{"formula": "Cs2Hg2NpSe5", "sg": "P2/c", "xc": "r2SCAN+rVV10", "ΔEf [eV atom⁻¹]": -1.12}
{"formula": "MnIn2F4", "sg": "I4/mmm", "xc": "r2SCAN+U", "ΔEf [eV atom⁻¹]": -2.22}